Simulation summary

When conduction electrons in trigonal bismuth telluride in P-3m1 is calculated with r2SCAN + SOC (remark: The undoped crystal's own electrons and holes change the coefficient by 10 μV/K or more up to 10¹⁸ per cm³ at 300 K, up to 10¹⁹ at 600 K and up to 10²⁰ at 900 K, and the second set's often at heavier doping and lower temperature too. Those values hang on the gap, and on giving electrons and holes the same relaxation time. r2SCAN usually makes a gap too narrow. HSE06 gives these bands a gap of 0.11 eV), the thermopower at 600 K for a doping level of 1e+18 cm⁻³ is -50 μV K⁻¹, the thermopower at 600 K for a doping level of 1e+19 cm⁻³ is -91 μV K⁻¹ and the thermopower at 600 K for a doping level of 1e+20 cm⁻³ is -74 μV K⁻¹. When Sc2SiTe in R-3m is calculated with PBEsol + SOC, the resistivity at 300 K with current parallel to a is 18 uOhm cm and the ρ_c(300 K) is 21 uOhm cm. When holes in Sr2Zn2Sb2O in P63/mmc is calculated with r2SCAN + SOC (remark: The undoped crystal's own electrons and holes change the coefficient by 10 μV/K or more up to 10¹⁸ per cm³ at 900 K, and the second set's often at heavier doping and lower temperature too. Those values hang on the gap, and on giving electrons and holes the same relaxation time. r2SCAN usually makes a gap too narrow. HSE06 gives these bands a gap of 0.94 eV), the thermopower at 600 K for a doping level of 1e+18 cm⁻³ is 413 μV K⁻¹, the thermopower at 600 K for a doping level of 1e+19 cm⁻³ is 227 μV K⁻¹ and the thermopower at 600 K for a doping level of 1e+20 cm⁻³ is 95 μV K⁻¹. When orthorhombic CaGaO(BO3) in Ccc2 is calculated with DFT-r2SCAN, the electron polaron coupling constant α is 2.44, the binding energy of the electron polaron is 158 meV, the polaron-renormalized electron effective mass is 0.84 m₀, the hole–LO-phonon Fröhlich coupling α_h is 14.3 and the effective LO phonon energy ħω_LO is 62 meV.